DFT results

formula; symmetry; functional; result; experiment
Ba4La8Zn3FeO20; P-42m; r2SCAN+U; "ρ_calc 6.68 g/cm3; energy relative to competing phases 7 meV atom⁻¹"; -
SnCu₂BaS₄; No. 40; DFT (r2SCAN); "ρ_calc 4.52 g/cm3; cohesive energy Ec 4.08 eV atom⁻¹"; SnCu2BaS4 (trigonal, P31): density 4.582 g/cm³ (X-ray density from lattice parameters)
ordered PbZr₀.₅Ti₀.₅O₃; No. 107; DFT (r2SCAN); "ρ_calc 7.94 g/cm3; energy relative to competing phases 31 meV atom⁻¹; cohesive energy Ec 5.92 eV atom⁻¹"; -
Ir₄BaCsAs₄; No. 123; DFT (r2SCAN); "ρ_calc 9.74 g/cm3; energy relative to competing phases 13 meV atom⁻¹; cohesive energy Ec 4.92 eV atom⁻¹; density of states at the Fermi level 0.57 per eV per atom"; -
BaCoGa6; P4/mmm; DFT-PBEsol; "ρ_calc 6.85 g/cm3; density of states at the Fermi level 0.46 per eV per atom"; -
AlHf₂Si₃; No. 38; DFT (r2SCAN); "ρ_calc 7.86 g/cm3; energy relative to competing phases 13 meV atom⁻¹; cohesive energy Ec 5.61 eV atom⁻¹; density of states at the Fermi level 0.24 per eV per atom"; -
B20 RuGe; -; DFT (r2SCAN); "ρ_calc 10.09 g/cm3; cohesive energy Ec 5.35 eV atom⁻¹"; -
Re6C3N; P-6m2; DFT (r2SCAN); "ρ_calc 17.40 g/cm3; energy relative to competing phases 56 meV atom⁻¹; cohesive energy Ec 7.31 eV atom⁻¹; density of states at the Fermi level 0.31 per eV per atom"; -
ThNi2Si2C; I4/mmm; DFT (r2SCAN); "ρ_calc 7.99 g/cm3; cohesive energy Ec 5.99 eV atom⁻¹; density of states at the Fermi level 0.44 per eV per atom"; -
Bi₁₃O₂₀; No. 146; DFT (r2SCAN); "ρ_calc 9.19 g/cm3; energy relative to competing phases 21 meV atom⁻¹; cohesive energy Ec 3.87 eV atom⁻¹"; -
Al₂AuCuO₄; No. 187; DFT (r2SCAN); "ρ_calc 7.46 g/cm3; energy relative to competing phases 77 meV atom⁻¹; cohesive energy Ec 5.42 eV atom⁻¹"; -
Re₃VTa₂; No. 194; DFT (r2SCAN); "ρ_calc 16.88 g/cm3; energy relative to competing phases 247 meV atom⁻¹; cohesive energy Ec 7.44 eV atom⁻¹; density of states at the Fermi level 0.91 per eV per atom"; -
AlNbRh₂; No. 225; DFT (r2SCAN); "ρ_calc 9.05 g/cm3; energy relative to competing phases 139 meV atom⁻¹; cohesive energy Ec 5.92 eV atom⁻¹; density of states at the Fermi level 0.93 per eV per atom"; -
Pt₅Co₃; No. 65; DFT (r2SCAN); "ρ_calc 17.07 g/cm3; energy relative to competing phases 18 meV atom⁻¹; cohesive energy Ec 5.46 eV atom⁻¹; density of states at the Fermi level 0.62 per eV per atom"; -
Na₂O₂; No. 189; r2SCAN+rVV10; "ρ_calc 2.71 g/cm3; energy relative to competing phases -77 meV atom⁻¹; cohesive energy Ec 3.23 eV atom⁻¹"; density 2.55 g/cm³ (293 K)
MgCsAs; No. 129; optB86b-vdW; "ρ_calc 4.25 g/cm3; energy relative to competing phases -148 meV atom⁻¹"; -